DFT results

Task: estimate the BEEF-vdW on rescaled rev-vdW-DF2 geometries result for B/Mo(111) (1.9 B atoms/nm², most stable site) (remark: the same calculation in rev-vdW-DF2 missed its lab check on pure metals).
Answer: adsorption energy (B taken from gaseous BH3 minus 3/2 H2, negative if exothermic) -0.93 eV